Calculated properties

* Sb5 Sc1 Y4 (1 0 0) surface [I4/m], 14.4 Å thick layer: HSE N(E) within ~0.2 eV of EF 0.084 states/eV per atom
* TaCo4Al5 [P4/mmm], (110) surface, 6.0 Å film: WC N(E) within ~0.2 eV of EF 0.912 states/eV per atom
* Nb2WSi2 [P4/mbm], (100) surface, 13.1 Å film: HSE12s N(E) within ~0.2 eV of EF 0.365 states/eV per atom
* rock-salt YSb [Fm-3m], (001) surface, 9.2 Å film: HSE12 N(E) within ~0.2 eV of EF 0.025 states/eV per atom
* hR24-WB₃: WC N(E) within ~0.2 eV of EF 0.098 states/eV per atom
* VZnGa2 [I-4m2], (100) surface, 7.3 Å film: GGA-PBEsol (remark: doubtful: the cells may be in different spin or electronic states, so their differences needn't come from the stated change) N(E) within ~0.2 eV of EF 0.807 states/eV per atom
* PtNi2Cu3 [P3m1], (11-20) surface, 6.5 Å film: GGA-PBEsol N(E) within ~0.2 eV of EF 1.054 states/eV per atom, electron spin polarization in an energy window around EF -44.90 %, largest single-site spin moment (m_max) 0.687 Bohr magnetons
* Ag2 Al1 Ba1, slab model of the (11-20) surface, with a thickness of about 11 Å, orientation given in the ordered crystal's own axes: HSE N(E) within ~0.2 eV of EF 0.637 states/eV per atom
* As2 Hf1 La1 [R-3m]: sX-LDA N(E) within ~0.2 eV of EF 0.364 states/eV per atom, average vF 6.887 10⁵ m/s
* Mg4 Sr5 Zn1 [P4/mmm]: r²SCAN N(E) within ~0.2 eV of EF 0.798 states/eV per atom
* Pt1 Si2 V2 (1 0 0) surface [P4/mbm], 6.2 Å thick layer: r²SCAN N(E) within ~0.2 eV of EF 0.660 states/eV per atom
* Al1 Cu1 Fe1 (1 0 0) surface [P4/nmm], 7.3 Å thick layer: r²SCAN N(E) within ~0.2 eV of EF 0.418 states/eV per atom, electron spin polarization in an energy window around EF -23.75 %, largest single-site spin moment (m_max) 3.018 Bohr magnetons